First-principles data

amorphous Ga2O3 (a-Ga2O3), O atom (bonded to 3 Ga at 1.85 to 2.06 Å), defect-free, quenched sample 1; LAK on r2SCAN geometries (remark: such values missed their lab check; a learned potential made the glass); ¹⁷O NMR quadrupolar coupling parameter C_Q: 4.99 MHz
a-InGaZnO4 (cooling rate 270 K/ps), O atom (bonded to 2 In and 1 Ga; 2.76 Å from the defect) at an O vacancy holding one H (charge -1; as H on metal; the missing O was bonded to 2 In, 1 Ga and 1 Zn; nearest metals In at 1.9 Å, Ga at 1.9 Å, Zn at 2.0 Å, In at 2.7 Å and Ga at 3.6 Å); r²SCAN (remark: such values missed their lab check; a learned potential made the glass; it may ionize in a larger cell; metals trap two of the electrons, and in HSE06 such forms are almost never as stable as charge +1); ¹⁷O NMR quadrupolar coupling parameter C_Q: 6.50 MHz; asymmetry parameter of the nuclear quadrupole interaction: 0.11
amorphous In-Ga-Zn oxide (In:Ga:Zn = 4:1:1), O atom (bonded to 2 In and 1 Ga at 1.79 to 2.10 Å), defect-free, quenched sample 2; r2SCAN with semicore states (remark: such values missed their lab check; a learned potential made the glass); ¹⁷O NMR quadrupolar coupling parameter C_Q: 5.38 MHz
amorphous multicomponent oxide with In, Ga and Zn cations in a mole ratio of 1:3:6, O atom (bonded to 1 In, 1 Ga and 2 Zn at 1.97 to 2.27 Å), defect-free, quenched sample 3; LAK on r2SCAN geometries (remark: such values missed their lab check; a learned potential made the glass); ¹⁷O NMR quadrupolar coupling parameter C_Q: 1.91 MHz
amorphous In-Zn-O with In:Zn = 1:1, O atom (bonded to 4 Zn at 1.90 to 2.10 Å), defect-free, quenched sample 1; LAK on r2SCAN geometries (remark: such values missed their lab check; a learned potential made the glass); ¹⁷O NMR quadrupolar coupling parameter C_Q: -1.87 MHz
amorphous multicomponent oxide with In, Ga and Zn cations in a mole ratio of 3:1:1, O atom (bonded to 2 In and 2 Ga at 1.87 to 2.56 Å), defect-free, quenched sample 2; r²SCAN (remark: such values missed their lab check; a learned potential made the glass); ¹⁷O NMR quadrupolar coupling parameter C_Q: 4.43 MHz; asymmetry parameter of the nuclear quadrupole interaction: 0.58
amorphous multicomponent oxide with In, Ga and Zn cations in a mole ratio of 2:2:1, O atom (bonded to 1 In, 1 Ga and 1 Zn; 1.69 Å from the defect) at interstitial H (charge +1; as a hydroxyl; nearest metals Ga at 2.3 Å, Ga at 2.5 Å, Zn at 2.6 Å, In at 2.7 Å and Zn at 3.2 Å); HSE06 on r2SCAN geometries (remark: such values missed their lab check; a learned potential made the glass); ¹⁷O NMR quadrupolar coupling parameter C_Q: 4.39 MHz
amorphous multicomponent oxide with In, Ga and Zn cations in a mole ratio of 1:1:4, O atom (bonded to 1 Ga and 3 Zn; 3.29 Å from the defect) at an O vacancy (charge 0; the missing O was bonded to 1 In, 1 Ga and 1 Zn; nearest metals Ga at 1.4 Å, In at 1.8 Å, Zn at 2.5 Å, In at 3.5 Å and In at 3.5 Å); LAK on r2SCAN geometries (remark: such values missed their lab check; a learned potential made the glass); ¹⁷O NMR quadrupolar coupling parameter C_Q: -2.17 MHz
amorphous multicomponent oxide with In, Ga and Zn cations in a mole ratio of 10:1:1, O atom (bonded to 3 In at 2.07 to 2.17 Å), defect-free, quenched sample 3; r2SCAN with semicore states (remark: such values missed their lab check; a learned potential made the glass); ¹⁷O NMR quadrupolar coupling parameter C_Q: 6.39 MHz
amorphous Ga-Zn-O with Ga:Zn = 1:5, O atom (neighbours Ga at 1.77 Å (which has 3 O), Zn at 1.96 Å (4 O), Zn at 2.02 Å (4 O); 1.86 Å from the defect) at an O vacancy (charge +2; the missing O was bonded to 1 Ga and 2 Zn; nearest metals Zn at 2.0 Å, Ga at 2.0 Å, Zn at 2.5 Å, Zn at 3.2 Å and Ga at 3.2 Å); LAK on r2SCAN geometries (remark: such values missed their lab check; a learned potential made the glass); ¹⁷O NMR quadrupolar coupling parameter C_Q: 4.89 MHz; asymmetry parameter of the nuclear quadrupole interaction: 0.43
amorphous multicomponent oxide with In, Ga and Zn cations in a mole ratio of 1:3:2, O atom (bonded to 2 Ga and 1 Zn at 1.81 to 2.05 Å), defect-free, quenched sample 2; HSE06 on r2SCAN geometries (remark: such values missed their lab check; a learned potential made the glass; the sign means little, as η is near 1); ¹⁷O NMR quadrupolar coupling parameter C_Q: 4.40 MHz
amorphous multicomponent oxide with In, Ga and Zn cations in a mole ratio of 3:1:2, O atom (neighbours Ga at 1.82 Å (which has 4 O), In at 2.12 Å (5 O), In at 2.20 Å (6 O); 3.98 Å from the defect) at interstitial H (charge -1; as H on metal; nearest metals In at 1.8 Å, In at 2.0 Å, In at 2.8 Å, In at 3.0 Å and In at 3.4 Å); HSE06 on r2SCAN geometries (remark: such values missed their lab check; a learned potential made the glass; usually not the lowest form at this charge; includes a lasting rearrangement of the glass); ¹⁷O NMR quadrupolar coupling parameter C_Q: 5.23 MHz; asymmetry parameter of the nuclear quadrupole interaction: 0.22
amorphous In-Ga-O with In:Ga = 1:2, O atom (bonded to 2 In and 1 Ga; 3.27 Å from the defect) at interstitial H (charge +1; as a hydroxyl; nearest metals Ga at 2.5 Å, In at 2.6 Å, In at 2.6 Å, In at 2.9 Å and In at 2.9 Å); LAK on r2SCAN geometries (remark: such values missed their lab check; a learned potential made the glass; includes a lasting rearrangement of the glass); ¹⁷O NMR quadrupolar coupling parameter C_Q: 4.86 MHz
amorphous In2O3, O atom (bonded to 4 In; 3.95 Å from the defect) at interstitial H (charge -1; as H on metal; nearest metals In at 1.9 Å, In at 2.0 Å, In at 2.8 Å, In at 2.8 Å and In at 3.3 Å); r²SCAN (remark: such values missed their lab check; a learned potential made the glass; usually not the lowest form at this charge); ¹⁷O NMR quadrupolar coupling parameter C_Q: 5.53 MHz; asymmetry parameter of the nuclear quadrupole interaction: 0.43
amorphous multicomponent oxide with In, Ga and Zn cations in a mole ratio of 4:2:3, O atom (bonded to 1 In, 1 Ga and 1 Zn; 3.37 Å from the defect) at interstitial H (charge -1; as a hydroxyl; nearest metals Zn at 2.7 Å, Ga at 2.7 Å, Zn at 2.7 Å, In at 2.8 Å and In at 3.0 Å); LAK on r2SCAN geometries (remark: such values missed their lab check; a learned potential made the glass; metals trap two of the electrons, and in HSE06 such forms are almost never as stable as charge +1; includes a lasting rearrangement of the glass); ¹⁷O NMR quadrupolar coupling parameter C_Q: 5.03 MHz
amorphous In-Ga-O with In:Ga = 1:1, O atom (bonded to 1 In and 2 Ga; 3.32 Å from the defect) at interstitial H (charge +1; as a hydroxyl; nearest metals In at 2.7 Å, In at 2.7 Å, Ga at 2.8 Å, In at 2.8 Å and In at 2.9 Å); r²SCAN (remark: such values missed their lab check; a learned potential made the glass; includes a lasting rearrangement of the glass); ¹⁷O NMR quadrupolar coupling parameter C_Q: 4.48 MHz; asymmetry parameter of the nuclear quadrupole interaction: 0.42